gaseous SbCl3(thf), name: trichloro(tetrahydrofuran)antimony / binary-encounter-Bethe (BEB) theory on Hartree-Fock orbitals with an ωB97M-V threshold (remark: this method missed its lab check) / maximum total electron-impact ionization cross section 23.9 Å²
gaseous B(NH2)2, name: diamidoboron / binary-encounter-Bethe (BEB) theory on Hartree-Fock orbitals with an ωB97M-V threshold (remark: this method missed its lab check) / maximum total electron-impact ionization cross section 7.11 Å²
gaseous EtNH2, name: ethylamine / binary-encounter-Bethe (BEB) theory on G0W0 levels//ωB97X-D3(BJ) (remark: this method missed its lab check) / maximum total electron-impact ionization cross section 8.79 Å²
gaseous GaMe2(SiCl3), name: dimethyl(trichlorosilyl)gallium / binary-encounter-Bethe (BEB) theory on G0W0 levels//ωB97X-D3(BJ) (remark: this method missed its lab check) / maximum total electron-impact ionization cross section 22.8 Å²